the third intermediate in the aqueous cleavage of the Si-N bond of Si(OH)3-NHCH3 (a cluster model of SiCN) by OH⁻ (3 further explicit waters, etchant at 1 mol/L, associative path; at this point: adduct) was studied in ωB97M-V/SMD//B3LYP-D4, where its Si-N Wiberg bond order (bond to the leaving group) equals 0.34, its intrinsic atomic orbital charge on the central Si equals 1.82 e and its intrinsic atomic orbital charge on the leaving N equals -0.61 e. Within RPBE, Si(i) in Pd2Si (P-62m) (remark: the same calculation in r2SCAN missed its lab check on diffusion in compounds; the crystal distorts easily, so it may depend on the cell) is found to have a migration barrier (along c) of 0.00 eV and an activation energy of diffusion, formation plus migration (along c, stoichiometric crystal at 300 °C) of 0.47 eV. Br atom elimination from TeOBr upon gas-phase electron capture to leave the TeO⁻ anion was studied in r²SCAN-D4//ωB97X-D3(BJ) (remark: not checked against measurements), where its thermochemical threshold energy at 0 K equals 0.55 eV. Within ωB97M-V/SMD//B3LYP-D4, HF attack on a Sn(OH)3-OSn(OH)3 cluster representing SnO2 with Sn–O bond rupture in aqueous medium (1 further explicit water, etchant at 1 mol/L, a path on which the metal first binds the new group) (remark: this method missed its lab check; the metal has fewer neighbors than in many solids, so may react far more easily than its film; the metal may hold too few waters; ωB97M-V's barriers on metals are below measured ones; forms with a further bridge, which can be much lower, were left out) is found to have a Gibbs energy barrier at 25 °C (largest rise from the reactants or any minimum reached first) of 54.2 kJ/mol and a log10 of the Eyring rate per bond in s⁻¹ (25 °C, 1 mol/L of etchant) of 3.3. Within r²SCAN+rVV10//rev-vdW-DF2, the reaction cyclo[CH(SiCl2)CHCHCHCH]* → cyclo[CH(SiCl)CHCHCHCH]* + Cl* on Si-terminated Mo3Si(110) (remark: the same calculation in rev-vdW-DF2 missed its lab check) is found to have an activation barrier from the adsorbed reactant of 0.59 eV. Within r²SCAN+rVV10//rev-vdW-DF2, COH(a) → CO(a) + H(a) on RhAl(110)-Al/Rh (remark: not checked against measurements) is found to have a reaction energy (each species adsorbed separately) of -1.62 eV. Within RPBE//rev-vdW-DF2, WAl5 (10-10) (P6322) (outer planes as cut: Al3W/Al4/Al3W/Al2 at depths of 0.0/1.4/2.9/4.2 Å) (remark: not checked against measurements) is found to have a surface energy of 1.90 J/m2. CaCu2P2 (I4/mmm) (relaxed using the r2SCAN functional) was studied in r²SCAN, where its mean Fermi velocity equals 5.07 ×10⁵ m/s.